Computed values

Within DFT-PBE, rhombohedral LuIn2AlO6 (R3) (remark: doubtful) is found to have a hole effective mass (harmonic mean over directions) of 2.752 m_0.

Within WC, tetragonal hafnium silicate (HfSiO4) (P-421m) (at 5 GPa) is found to have a hole effective mass (harmonic mean over directions) of 2.119 m_0.